compound, space group, theory, mean distance from the Si site to its 6 nearest neighbours [Å]
Tl2ZnSiS4, "C2/m, No. 12", PBE, 2.367
Si3GeO8, P2, PBEsol, 1.792
HfSi2GeO8, "Cm, No. 8", PBE, 1.835